According to PET-MAD-S 1.6 (machine-learned potential), V3Ru [Immm] (on the lattice of Nb3Ru) (remark: without LO-TO splitting) has a top zone-centre optical mode of 224 cm-1.
At the LDA level, BaSbAsO6 [P312] shows an enthalpy of formation of -2.12 eV atom⁻¹.
At the PET-OMat-S+D3(BJ) (machine-learned potential) level, NbO5V [P4/nmm] shows a C44 of 24.94 GPa and a Poisson's ratio (Voigt–Reuss–Hill average) of 0.260.
At the r2SCAN level, Bi2CdCs2Sr [P-4m2] (in the Cs2SrMgBi2 lattice) shows a lowest q = 0 optical phonon frequency ν_opt (minus sign if imaginary) of 37.08 cm-1.
At the HSE06 level, In2GaAlP3Sb [Cm] (+2% biaxial strain in the (001) plane, other dimensions held) shows a computed E_gap of 0.87 eV.
According to LDA, ordered Mg0.5Cd0.5Ge2 [P2/m] has a density of states within about 0.4 eV of the Fermi energy of 0.279 states/eV per atom and a mixing energy relative to MgGe2 and CdGe2 in the R-3m structure of 4.540 meV/atom.
At the PET-OMat-S (machine-learned potential) level, GaIn2N5Sc2 [C2/m] shows a lowest q = 0 optical phonon frequency ν_opt (minus sign if imaginary) of 93.32 cm-1.
According to PBEsol, SrYCuS3 [Cmcm] has a direction-averaged hole mass m_h (harmonic mean) of 0.575 m₀.
According to PBEsol, ordered In0.2Al0.8P [R3m] has a CBM effective mass of 0.33 m₀.
According to PBEsol, Sc2FeCuCo4C2 [I4/mmm] has a cell volume per atom of 10.9 A^3/atom.
According to r2SCAN, Cr2MnMo3V6 [Cmmm] (-1.2% strain applied along the [010] axis) has a density of states within about 0.4 eV of the Fermi energy of 0.754 states/eV per atom, a ΔE vs. the undeformed cell of 0.747 meV/atom and a uniaxial stress (+ tensile, − compressive) of -1.698 GPa.
According to rSCAN, Ge [I4/mmm] has a density of states within about 0.2 eV of the Fermi energy of 0.441 states/eV per atom and a Fermi velocity averaged over the Fermi surface of 16.56 10⁵ m/s.